Calculated properties

Compound & System & Method & Remark & ⟨ICOHP⟩ of S–Zn bonds, added S bound to 3 Zn [eV] & Average covalent bond order ICOBI between S and Zn for newly added S bonded to 3 Zn \\
\hline
initially bare wurtzite ZnO(10-10), after replacing 4.5 O per nm² by S & 1.34 nm² cell & r2SCAN+rVV10 & from a provisional projection & -2.47 & 0.41 \\